Calculated properties

r2SCAN-D4/SMD//B3LYP-D4 gives the breaking of the Si-Ge bond in a cluster model of SiGe, Si(OH)₃-Ge(SiH₃)₃, on reaction with HF in the aqueous phase (explicit solvation by 3 further H2O, 1 mol dm⁻³ etchant, by an associative mechanism) (remark: this method missed its lab check; the change with temperature is unreliable; ωB97M-V's barriers for Ge and SiGe are far above those from measured etch rates) a log10 of the pseudo-first-order Eyring rate constant per bond in s⁻¹ at 80 °C and 1 mol/L etchant of 3.7.

DFT-HSE06 gives Mn_Al in alpha-Al₂O₃ (R-3c) (charge +1, spin 3/2, about C3 symmetry, nucleus: Al with 6 O at 1.84 to 2.02 Å, 3.57 Å from the atom with the most spin, mean of 3 alike) an e²qQ/h of ²⁷Al of 3.18 MHz, an asymmetry parameter η of 0.17, a net spin within the atom's Voronoi cell of 0.002 electrons, a local s-channel spin population (PAW-sphere projection) of 0.001 electrons and a site-projected net spin of p character (PAW sphere) of 0.001 electrons.

ωB97M-V//ωB97X-D3(BJ) predicts that the gas-phase dissociation NbF5(NCMe)⁺ (rearranged) → NbF4(NCMe) + F⁺ (NCMe: acetonitrile) (remark: not checked against measurements) has an energy of dissociation at 0 K of 11.01 eV.

rev-vdW-DF2//r2SCAN+rVV10 gives the ligand transfer F* + Hacac → acac* + HF, which hands acac to a top Al atom (originally bonded to 3 N and 3 F) on AlN(0001), with three F for every four top Al atoms (1.33 nm² cell) (remark: r2SCAN+rVV10 missed its lab check on barriers; a bond has opened before the start, over an unknown barrier; other bonds change too; the barrier may be largely the molecule's release from another site; the polar slab has an unscreened field; the product has a lower form) an overall barrier height with desorption, max(Ej − Ei) for state j after state i of 1.73 eV.

ωB97M-V//ωB97X-D3(BJ) predicts that the gas-phase dissociative ionization e⁻ + SeMe(NEt2) → SeMe⁺ + NEt2 + 2 e⁻ (remark: not checked against measurements) has a reaction threshold energy from thermochemistry at 0 K of 10.80 eV.

B2GP-PLYP-D3(BJ)//ωB97X-D3(BJ) predicts that the gas-phase dissociative ionization e⁻ + NbO(OH)(OiPr)2 → Nb(OH)(OiPr)2⁺ + O + 2 e⁻ (remark: not checked against measurements) has a reaction threshold energy from thermochemistry at 0 K of 13.47 eV.

r2SCAN+rVV10//rev-vdW-DF2 gives the reaction Si2H6* → SiH3SiH2* + H* on Si-terminated Mo3Si(110) precovered with 8.9 Si per nm² (1.35 nm² cell) (remark: the same calculation in rev-vdW-DF2 missed its lab check on clean surfaces' barriers; it binds differently on the clean surface) a difference in gas-referenced transition-state energy between the covered and clean surfaces (covered − clean) of 1.46 eV.

DFT-r2SCAN gives a single O atom inserted into amorphous Ta₃₆Si₁₄N₅₀ (in one cell, at the most stable site, with nearby atoms Si 1.66, Ta 2.09, Ta 2.40 Å away) (remark: a most stable site has a host atom moved to another place, and a lower one may have been missed; a learned potential made the glass) a Bader charge on O of -1.48 e, a partial atomic volume Ω_O (rough estimate) of 12.7 Å^3 and a maximum host-atom displacement (N atom) of 2.62 Å.

DFT-r2SCAN gives an H atom (neighbours Ga at 1.64 Å (which has 3 O), Zn at 1.94 Å (3 O); nearest O at 2.82 and 2.85 Å) at an O vacancy holding one H (charge +1; as H on metal; the missing O was bonded to 1 Ga and 3 Zn; nearest metals Ga at 1.8 Å, Zn at 2.0 Å, Zn at 2.3 Å, Zn at 3.1 Å and Ga at 3.4 Å) in amorphous gallium zinc oxide with an atomic Ga:Zn ratio of 1:2 (remark: such values missed their lab check, which had only other elements; a learned potential made the glass; includes a lasting rearrangement of the glass) a ²H quadrupole coupling constant C_Q of 0.064 MHz and an electric field gradient asymmetry parameter of 0.24.

r2SCAN molecular dynamics predicts that the recoil ejection of O from the surface of bare a-HfO₂ surface (1.19 nm² slab at 0 K, O launched at 11.48 eV along the outward normal from 2.20 Å below the top atom, 4 bonds to substrate Hf, single run) (remark: a learned potential made the glass) has a strongest attractive force pulling the oxygen atom back towards the surface of 5.18 eV/Å, an outward normal displacement of O at peak force of 1.61 Å, an ejection angle from the surface normal as the O clears the surface of 11 deg, an in-plane Ek of the O recoil as it escapes the surface of 0.03 eV, a kinetic energy Ek of the slab as the oxygen atom comes free of the surface of 0.52 eV and a max. displacement in the slab as the O gets clear of 0.21 Å.

DFT-r2SCAN gives Os_P in MoP (P-6m2) a Bader charge on Os of -0.53 e, a magnetic moment on the Os atom of 0 μB, a V_rel of 7.3 Å^3, a shortest osmium-molybdenum distance of 2.44 Å and a shortest osmium-phosphorus distance of 2.57 Å.

PBEsol ΔSCF on HSE06 geometries gives an O atom (bonded to 3 Si at 1.78 to 1.82 Å; 4.5 Å from the defect's centre; 5.6 Å into the amorphous SiO2 from the interface) at an O vacancy (charge +2; 4.3 Å into the amorphous SiO2 from the interface) in a stack of SiO₂/GaN(1-100) (remark: atoms' shifts narrowly missed their lab check; one small model of the interface) a screening part of the defect-induced O 1s core-level shift (same atom, with vs. without the defect) of -0.40 eV.

DFT-HSE06 gives a nearest-neighbor Sb_Ge–v_Ge pair in rutile GeO₂ (charge -2, spin 1/2, about C1 symmetry, nucleus: Ge with 6 O at 1.85 to 1.91 Å, 1.91 Å from the atom with the most spin) (remark: the isotropic part lacks core polarization) a ⁷³Ge isotropic HF parameter a of 11.8 MHz and a ⁷³Ge axial hyperfine parameter b (defined by A∥ = a + 2b) of -0.23 MHz.

DFT-r2SCAN gives an extra Br atom in amorphous Ti42Si8N50 (mean over cells) (remark: not checked against measurements; the glass itself settled at a site, which makes this unsure; a most stable site has a host atom moved to another place, and a lower one may have been missed; an unconverged hop may be higher; leaves out a cell with no converged saddle; a learned potential made the glass) a zero-point vibrational correction to Ea for diffusion of 0.00 eV.

ωB97M-V//ωB97X-D3(BJ) predicts that the gas-phase protolysis WH2Cp2 + CH3CH2OH → WH(CH3CH2O)Cp2 + H2 (remark: this method missed its lab check on activation energies) has an enthalpy of activation at 298 K (singlet pathway, from separated reactants) of 227.7 kJ mol⁻¹.

DFT-r2SCAN predicts that a Ga atom (bonded to 5 O; to 4 O without the defect; 2.47 Å from the defect) at interstitial H (charge -1; as a hydroxyl; nearest metals Zn at 2.5 Å, Ga at 2.5 Å, Ga at 2.5 Å, Ga at 2.6 Å and Ga at 2.8 Å) in amorphous Ga-Zn oxide (Ga:Zn = 5:1) (remark: such values missed their lab check; a learned potential made the glass; metals trap two of the electrons; includes a lasting rearrangement of the glass) has a ⁷¹Ga QCC (C_Q) of 15.1 MHz and an electric field gradient asymmetry parameter of 0.42.

r2SCAN+rVV10//rev-vdW-DF2 gives O₃(ad) on a Rh(211) slab preloaded with 1.7 acac ligands per nm² (1.78 nm² cell, acac: acetylacetonate) (remark: the same calculation in rev-vdW-DF2 missed its lab check on clean surfaces; the energy of spin polarization is rev-vdW-DF2's; an adsorbed state may be short-lived; only a state on top of the layer, and a chemisorbed one may have been missed; it may split as it lands; the slab's lower magnetic state isn't used) an adsorbate binding energy (negative = attractive) of -0.58 eV.

RPBE on r2SCAN geometries predicts that Sc on Ru's site in Ru2Al3 (I4/mmm) (rich limits set by the pure elements or spontaneous vacancies, ignoring other compounds) (remark: not checked against measurements) has a dissolution energy of Sc from bulk Sc (Ru-rich) of 1.30 eV and a dissolution energy of Sc from bulk Sc (Al-rich) of -0.38 eV.

a mean-field microkinetic model on rev-vdW-DF2 (worse than guessing on published processes) gives thermal ALD of Ni on Ni(111) from Ni(tmeda)Cl2, then O3, then H2 (doses: 10 Pa for 2 s then 100 Pa for 10 s then 100 Pa for 10 s, with 5 s purges, tmeda: tetramethylethylenediamine) (remark: this model missed its lab check; may miss an oxide, with no Hubbard U; the model has no sink for the precursor's carbon, so any that stays limits growth; no growth of Ni; that may be false, as this functional puts deposition too far uphill) a net Ni atom uptake per ALD cycle at 100 °C of 0.00 atoms/nm².

r2SCAN+rVV10 gives the band of the antisymmetric N-C stretch of CH3 bonded to N (mixed with the rock of CH3 bonded to N; the lower in wavenumber of 2 such; one mode per cell) at the reacting site after the step O-H* + HfCp(NMe2)3 → O-Hf(C5H5)(NMe2)2* + HNMe2 on α-cristobalite SiO2(101) with 4.9 single silanols per nm² (1.6 nm² cell) (remark: such values missed their lab check in r2SCAN+rVV10; the product may have lower forms) a harmonic wavenumber of 1132 cm-1.

DFT-r2SCAN gives N on Ge's site next to Si on Ge's site in diamond-cubic Ge (Fd-3m) (at the measured lattice, charge -1, Cs symmetry, local vibrational mode: the 3rd highest of 5, mainly a stretch of Ge-Si) a harmonic wavenumber of 374 cm-1, a vibrational wavenumber in the harmonic approximation using a cell with 64 sites and a single k point of 382 cm-1 and a harmonic frequency with the defect's ²⁸Si replaced by ³⁰Si of 364 cm-1.

ωB97X-D3(BJ) gives the gas-phase protolysis Pt(MeCp)(CH3)(OH)2 + H2O → Pt(MeCp)(OH)3 + CH4 a ΔS of reaction at 1 bar and 298 K of -19.7 J/(mol K) and a ΣZPE(products) − ΣZPE(reactants) of 3.6 kJ mol⁻¹.

LAK ΔSCF on r2SCAN geometries gives an O atom (neighbours Ga at 1.90 Å (which has 4 O), Zn at 1.97 Å (4 O), Zn at 2.02 Å (4 O), Zn at 2.09 Å (4 O); 1.88 Å from the defect) at an O vacancy (charge +2; the missing O was bonded to 1 Ga and 2 Zn; nearest metals Zn at 1.8 Å, Ga at 2.4 Å, Zn at 2.5 Å, Zn at 2.7 Å and Ga at 2.8 Å) in In-Ga-Zn oxide (amorphous, 1:3:6 metal atomic ratio) (remark: not checked against measurements; a learned potential made the glass; includes a lasting rearrangement of the glass; without the cell's charged background, about 0.2 eV higher per unit of positive charge) an O 1s core-level shift (CLS) from the mean O binding energy in the pristine film of 1.06 eV.

transition-state theory on r2SCAN+rVV10 with PBEsol's prefactor gives a single W adatom on Ru(0001) with Ag in a quarter of its top layer (remark: not checked against measurements; the slab's magnetism may be an artefact; the added element's arrangement is assumed) a site-to-site jump frequency per path along the easiest direction at 25 °C of 7.1e-31 s⁻¹, a site-to-site jump frequency per path along the easiest direction at 100 °C of 2.6e-22 s⁻¹, a site-to-site jump frequency per path along the easiest direction at 250 °C of 1.5e-12 s⁻¹ and a site-to-site jump frequency per path along the easiest direction at 400 °C of 3.7e-07 s⁻¹.

DFT-HSE06 predicts that an interstitial H atom near the interface of Al₂O₃ with In₀.₅Ga₀.₅As(110) (0.2 Å into the amorphous Al2O3 from interface 2, the lower (110) face of In0.5Ga0.5As against Al2O3, bonded to 1 As at charge +1, bonded to 1 Al + 1 Ga at charge -1) (remark: one site in one model; one charge is only metastable; the H stays a proton, with its electrons on the stack's own atoms; this method missed its lab check) has a defect transition level (+1/0) above EV of In₀.₅Ga₀.₅As of 1.14 eV, a conduction band minimum of In₀.₅Ga₀.₅As minus the (+1/0) charge transition level of -0.62 eV, a thermodynamic transition level ε(+1/0) relative to the valence band maximum of amorphous Al₂O₃ of 4.43 eV and a depth of the (+1/0) defect level below the conduction band edge of amorphous Al₂O₃ of 1.01 eV.

r2SCAN+rVV10 gives N₂H₄ adsorbed at the bare (0001) face of β-Si₃N₄ (molecular adsorption, coverage 0.67 nm⁻²) (remark: the surface is metastable, as it has a lower form) a shortest N(adsorbate)-Si(surface) bond length of 1.84 Å, a shortest hydrogen-to-acceptor distance, N-H···N, with the H from the adsorbate of 1.79 Å, a largest N-H bond length change upon adsorption of 0.037 Å and a largest change in N–N bond distance upon adsorption of 0.022 Å.

DFT-PBEsol gives Pr-substituted m-phase Hf₀.₅Zr₀.₅O₂ (P21/c) with a Pr cation fraction of 12.5% and a compensating O-vacancy fraction of 3.12% (fully relaxed, single Hf₁₄Zr₁₄Pr₄O₆₂ SQS) (remark: not checked against measurements; 4f levels left out) a computed band gap Eg (counting any defect levels) of 3.64 eV.

ωB97M-V/SMD//B3LYP-D4 gives low-k OSG hydrolysis in water with NH₃ assisting (cluster Si(OSiH₃)₂(OH)-CH₃, Si-C bond broken) (explicit solvation by 3 further H2O, 1 mol dm⁻³ etchant, by an associative mechanism) (remark: this method missed its lab check) a gas-phase ΔEel part of the activation Gibbs energy at 25 °C of 112.2 kJ mol⁻¹, an implicit solvation term in ΔG‡ (25 °C) of -12.3 kJ mol⁻¹, a zero-point correction to the Gibbs free energy barrier at 25 °C of 4.8 kJ mol⁻¹, a thermal enthalpy correction to ΔG‡ (excluding ZPE) at 25 °C of -3.6 kJ mol⁻¹ and a -TΔS term in the Gibbs free energy barrier at 25 °C of 63.6 kJ mol⁻¹.

DFT-r2SCAN gives an As vacancy with added O near the interface of Al2O3 on Ga-terminated GaAs(001) (1.7 Å into the GaAs from interface 1, the upper cation-terminated (001) face of GaAs against Al2O3) (remark: one site in one model; the defect moves or rebonds away from this site; includes a wider rearrangement of the stack; a lower state of another sort isn't counted; not checked against measurements) a binding energy Eb referenced to an isolated O atom, positive for a bound state, with the defect charge unchanged at +1 of 6.02 eV, an O binding energy Eb (free-atom reference, EF at the GaAs VBM, positive = bound) of 6.02 eV and a BE w.r.t. free O atom (positive = bound, midgap EF in GaAs) of 6.02 eV.

harmonic transition-state theory on optB88-vdW//rev-vdW-DF2 predicts that the reaction Ir(PF3)* → Ir* + PF3* on Si-terminated IrSi(011) (axes b < a < c) precovered with 10.2 P per nm² (1.57 nm² cell) (remark: the same calculation in rev-vdW-DF2 missed its lab check on clean surfaces' barriers; the surface itself rearranges; the layer rearranges into a higher form than its reference, and a lower one may exist; an adsorbed state may be short-lived) has a log10 of the reverse rate constant in s⁻¹ at 300 °C, per site at unit coverages of 10.6.

harmonic transition-state theory on rev-vdW-DF2 gives the reaction AlH3(N(CH3)3)* → AlH3* + N(CH3)3* on Al-terminated γ-TiAl(110) precovered with 8.8 CH3 per nm² (surface cell area 1.37 nm²) (remark: this method missed its lab check on clean surfaces' barriers; the surface itself rearranges; counts from the reactant's rearranged layer; the search may have missed a lower arrangement of the layer; may include a further rebuilding of the surface; the layer is metastable; only an estimate, as no saddle converged; may be too fast, as any rise to the separated fragments isn't counted) a log₁₀ of the reaction probability per gas-surface collision at 300 °C, without blocking by the layer of 0.0.

DFT-PBEsol gives calcium-doped wurtzite Zn₀.₆₇Mg₀.₃₃O (4.17% of cation sites) (zero stress, one Zn₃₀Mg₁₆Ca₂O₄₈ SQS supercell, coherent switching path through the planar layered-hexagonal structure) (remark: the same calculation in r2SCAN+rVV10 missed its lab check; real films switch at far lower fields) an Ec (intrinsic, max. path slope, forward) of 11.4 MV/cm and a theoretical intrinsic coercivity from the steepest slope of the polarization-reversal path, backward of 11.6 MV/cm.